Calculated properties

compound  symmetry  case  theory  remark  formation enthalpy [eV]
Sc₂GaAlO₆  R3, #146  neutral Al vacancy, relative to the pure elements, supercell of 40 atoms  DFT (PBEsol)  -  12.53
Be₅O₄S  R3m, #160  neutral O vacancy (site 3 of 4), relative to the pure elements, supercell of 40 atoms  DFT (PBEsol)  -  7.42
ReNCl₄ (rhenium nitride tetrachloride)  I4, #79  neutral antisite Cl on the N sublattice, relative to the pure elements, supercell of 24 atoms  DFT (PBE)  doubtful: it includes the strain energy of another functional's geometry  -0.52
WIrO₄  Cmmm, #65  neutral O vacancy (next to 2 Ir and 1 W), relative to the pure elements, supercell of 24 atoms  DFT (PBE)  doubtful: it includes the strain energy of another functional's geometry  3.63
GaAlNP  P3m1, #156  neutral native P interstitial, +0.8% biaxial (0001) strain, 32-atom supercell, elemental reference states  vdW-DF  doubtful: it includes the strain energy of another functional's geometry  3.37
InAlNSb  R3m, #160  neutral F interstitial, relative to the pure elements, supercell of 28 atoms  PET-MAD-S 1.6 (machine-learned potential)  -  -3.18
ordered Ge₀.₃Si₀.₇  Cm, #8  neutral antisite Ge on the Si sublattice (site 4 of 7), 30-atom host supercell, Si-rich regime  PET-MAD-S 1.6 (machine-learned potential)  -  0.00
WMoS₂Te₂  P3m1, #156  neutral antisite W on the Mo sublattice, relative to the pure elements, supercell of 24 atoms  DFT (LDA)  doubtful: it includes the strain energy of another functional's geometry  0.42
PbSnTe₂  R3̄m, #166  neutral antisite Te on the Pb sublattice, relative to the pure elements, supercell of 28 atoms  DFT (PBEsol)  doubtful  1.27
Ta₂WMoC₄  Amm2, #38  neutral Ta vacancy (site 1 of 2), relative to the pure elements, supercell of 24 atoms  DFT (r2SCAN)  -  4.83
Sb₂STe₂  R3m, #160  neutral antisite S on the Sb sublattice (3-fold site), relative to the pure elements, supercell of 35 atoms  PBE+D3(BJ)  -  1.61
H5As3O10  P-1  neutral O vacancy (site 2 of 5), 36-atom cell, from the pure elements  DFT (r2SCAN)  doubtful: it includes the strain energy of another functional's geometry  2.78
ZnSiO₃ (zinc metasilicate)  Cm, #8  neutral Si vacancy (4-fold site), relative to the pure elements, supercell of 30 atoms  MACE-MPA-0 (machine-learned potential)  -  9.22
Ru₂CoAl₃  Cmmm, #65  neutral Al vacancy (14-fold site), relative to the pure elements, supercell of 24 atoms  DFT (PBE)  doubtful: it includes the strain energy of another functional's geometry  3.97
Cd₄Zn₂S₃Se₃  P3m1, #156  neutral Cd vacancy (site 3 of 4), relative to the pure elements, supercell of 36 atoms  DFT (PBE)  doubtful: it includes the strain energy of another functional's geometry  2.38
alpha-AgGaO2  R-3m  neutral O interstitial, 28-atom cell, from the pure elements  vdW-DF2  doubtful: it includes the strain energy of another functional's geometry  2.85